compound; symmetry; system; functional; remark; result
Al8Mo3; C2/m; stoichiometric crystal, cell with β = 101°; r2SCAN + transition-state theory with r2SCAN vibrations; "this method missed its lab check on diffusion in compounds; a lower path may exist"; "Arrhenius activation energy at 300 °C of the net-transport (not tracer) diffusivity of Mo (along b) 4.54 eV; log10 of the net-transport (not tracer) diffusivity of Mo in cm²/s at 100 °C (along b) -62.9; log10 of the net-transport (not tracer) diffusivity of Mo in cm²/s at 300 °C (along b) -41.6; log10 of the net-transport (not tracer) diffusivity of Mo in cm²/s at 400 °C (along b) -35.6; prefactor of the net-transport (not tracer) diffusivity of Mo (along b) 0.02 cm²/s; activation volume of the net-transport (not tracer) diffusivity of Mo (along b) 1.30 atomic volumes"
reactant complex of the gas-phase reaction HfCp2Cl2 + HOSiH2OSiH2OH → Hf(OSiH2OSiH2OH)CpCl2 + CpH; -; "singlet; path: direct proton transfer from the second OH; second reactant: a molecular model of a pair of neighbouring silanols; surface modeled: silica"; ωB97M-V//ωB97X-D3(BJ); not checked against measurements; enthalpy at 298 K relative to the separated reactants -47.5 kJ/mol